compound  space group  theory  result  measured
MgGe3O6  P312  r2SCAN meta-GGA  average volume per atom 12.3 Å³/atom  -
Rb3MgTiBr9  P6_3  r2SCAN meta-GGA  calculated Kane energy parameter of the lowest vertical band-to-band transition 0.00 eV  -
Zn2SnSb2I2  P-4m2  r2SCAN+rVV10  average volume per atom 33.6 Å³/atom  -
InSn5Sb6  P3m1  r2SCAN+rVV10  crystal density 6.83 g cm⁻³; formation energy ΔE_cp relative to the most competing phases 25 meV/atom; atomisation energy per atom 3.08 eV atom⁻¹; D(E_F) 0.26 per eV per atom  -
half-Heusler LiMgSb  F-43m  r2SCAN+rVV10  ΔH_f -0.68 eV atom⁻¹  -
V2Be5B4  Fmmm  DFT (PBEsol)  incompressibility 177 GPa  -
Mn3Al2Si4  I4/mmm  r2SCAN+rVV10  incompressibility 194 GPa  -
cubic BaZrO3  Pm-3m  DD-r2SCANH with spin-orbit coupling  calculated E_g 5.59 eV  band gap = 5.3 eV (cubic perovskite)
Cs3AsTe3  P2_1/m  r2SCAN+rVV10  r2SCAN Boltzmann-transport lattice thermal conductivity κ_l along the best-conducting direction at room temperature 0.41 W m-1 K-1  -
Zr4CN  I4_1md  phonons alone in r2SCAN, at 300 K  conduction-electron mean free path at room temperature calculated with r2SCAN plus any correction for spin-orbit interaction 4.2 nm; phonon-limited electrical resistivity at room temperature 42.62 μΩ·cm  -
ZnHfF6  R-3  r2SCAN meta-GGA  ΔH_f -3.51 eV atom⁻¹  -
Ga3Rh5O12  P1  r2SCAN meta-GGA  average volume per atom 9.9 Å³/atom  -
Mg3Zn5O8  Pmn2_1  HSE06 hybrid DFT  calculated E_g 2.86 eV  -
TmCuZnS3  R3m  r2SCAN+rVV10  crystal density 5.64 g cm⁻³; formation energy ΔE_cp relative to the most competing phases 8 meV/atom  -
CuFeSeS  Pmm2  r2SCAN meta-GGA  ΔH_f -0.45 eV atom⁻¹  -
LiGe3N4  Imm2  Meep, on r2SCAN+rVV10 with the gap of HSE06  wire-grid polarizer extinction ratio at 193 nm 29.9 dB; transmission of the wire grid at 193 nm 28 %  -